r²SCAN+rVV10 run on W vacancy near the amorphous Al2O3/monolayer WSe2 interface, depth 3.2 Å in the WSe2 monolayer from interface 2, 6 Se neighbours (remark: one site in one model; a metastable level in HSE06; includes a wider rearrangement of the stack; the carrier is trapped on other atoms nearby; not converged with the cell's size; a broken-symmetry spin state; the same calculation in HSE06 missed its lab check) finished: E(-2/-3) − Ev, 1L-WSe2 = 1.04 eV